DFT results

polar Pca2₁ ZrO2 containing Mn on 6.25% of cation sites together with compensating O-site vacancies on 3.12% of O sites, mechanically free, single Zr30Mn2O62 SQS, monodomain, long axis as 1, polarization as 3, sign of P taken from the fluorite reference
functional: r2SCAN+rVV10
remark: not checked against measurements
elastic constant C11: 341 GPa
elastic constant C22: 356 GPa
elastic constant C33: 362 GPa
elastic constant C23: 123 GPa
elastic constant C13: 108 GPa
elastic constant C12: 135 GPa

wz-GaN:Mg,Ti with 8.33% Mg and 8.33% Ti as percentages of all cation sites, fully relaxed, single Ga40Mg4Ti4N48 SQS, single domain
functional: HSE06 hybrid DFT
remark: not checked against measurements
elastic constant C11: 336 GPa
elastic constant C12: 133 GPa
elastic constant C13: 103 GPa
elastic constant C33: 341 GPa
elastic constant C44: 91 GPa

wurtzite Al0.75Sc0.25N with Ca on 6.25% of the cation sites and compensating vacancies on 2.08% of the N sites, stress-free, one quasi-random Al33Sc12Ca3N47 cell, single domain
functional: DFT (PBEsol)
remark: not checked against measurements
elastic constant C11: 259 GPa
elastic constant C12: 133 GPa
elastic constant C13: 113 GPa
elastic constant C33: 189 GPa
elastic constant C44: 91 GPa

ferroelectric orthorhombic (Pca2_1) HfO2 with 3.12% uncompensated oxygen vacancies (per O site), single-domain (111)-oriented film, +2% biaxial strain, Hf32O62 supercell, axis 1 along the long axis, axis 3 along the polarization referenced to fluorite
functional: DFT-LDA
remark: not checked against measurements
elastic constant C11: 367 GPa
elastic constant C22: 385 GPa
elastic constant C33: 363 GPa
elastic constant C23: 120 GPa
elastic constant C13: 107 GPa
elastic constant C12: 138 GPa